DFT results

1. LaYCu2Sb4 (P4mm), +2.4% uniaxial strain parallel to [100]: PBEsol electronic density of states near the Fermi level (within about 0.2 eV) 0.326 states/eV per atom, strain energy Es 3.552 meV atom⁻¹, axial stress under uniaxial loading (tensile positive) 1.912 GPa
2. WReO6, atomically thin sheet: PBEsol (remark: doubtful) E_vac − EF 6.91 eV
3. ordered Ge0.75Si0.25 (P63mc), shear strain of +1.5% between the [0001] and [1-100] directions: GFN1-xTB (tight binding) strain energy Es 0.510 meV atom⁻¹, shear stress 0.458 GPa
4. wurtzite CdS (P63mc), +0.75% biaxial strain in the (0001) plane: PBE a 4.235 Å, c-axis length 6.794 Å, D_calc 4.547 g/cm³, average distance from each atom to its closest neighbor 2.578 Å, shortest center-to-vertex distance in the S coordination polyhedron 2.578 Å, largest S–ligand distance in the first coordination shell 2.580 Å; vs experiment: unstrained CdS (greenockite, P63mc): density 4.9 g/cm³ (298 K); unstrained CdS (hexagonal, P63mc): a = 4.14, c = 6.71 Å
5. ordered CdS0.375Te0.625 (P3m1), +2% uniaxial strain parallel to [0001]: PBEsol mean lateral strain ε_lat -0.620 %
6. WCrO6 (P4/mmm), -2% isotropic strain within the (001) plane: PBEsol+U calculated VBM–CBM gap 0.00 eV
7. SiTeO4 (Cmmm): PBEsol (remark: without LO-TO splitting) highest Γ-point phonon frequency 752 cm-1
8. Mo3O5Se4 (Amm2): rev-vdW-DF2 D_calc 4.482 g/cm³, average distance from each atom to its closest neighbor 2.010 Å, a 3.228 Å, unit cell dimension b 7.405 Å, c-axis length 21.19 Å, mean radius of the first coordination shell around the molybdenum site 1.845 Å